First-principles data

Task: estimate the SG4 result for the orthorhombic Ti3MoIr2 (100) surface (No. 65) (6.5 Å film) (remark: doubtful: it includes the strain energy of another functional's geometry).
Answer: surface energy 2.8 J m⁻²

Q: What does PBEsol give for the orthorhombic Zr2AuC (100) surface (No. 63) (4.9 Å film)?
A: The workfunction is 3.7 eV.

Task: estimate the PBEsol result for the point defect V_{Sc}× (14-fold site) in monoclinic Sc3Rh7P4 (No. 12) (28-atom cell, from the pure elements).
Answer: E_f 3.9 eV

Task: estimate the optB88-vdW result for monoclinic Ca4AgPd3Zn2 (No. 5).
Answer: density of states N(E) averaged over approximately EF ± 0.4 eV 0.438 states/eV per atom

Q: What does LDA give for Sc2Zr2Se5S (Pm) (remark: doubtful: it includes the strain energy of another functional's geometry)?
A: The energy relative to the composition-weighted average of ScZrSe3 and ScZrS3 in their P-6c2 forms is 2.260 meV atom⁻¹.

Task: estimate the HISS result for the monoclinic RuCoNi (100) surface (No. 12) (20.9 Å film).
Answer: calculated band gap 0.0 eV

Task: estimate the HSE06 result for the hexagonal Zr3PtPd2Al3 (10-10) surface (No. 189) (6.0 Å film).
Answer: workfunction 3.4 eV

Q: What does r2SCAN+D3(BJ) give for a two-dimensional (2D) nanosheet of monoclinic Hf2TiSe4Te2 (No. 8) (2 layers) (remark: doubtful)?
A: The workfunction is 5.1 eV.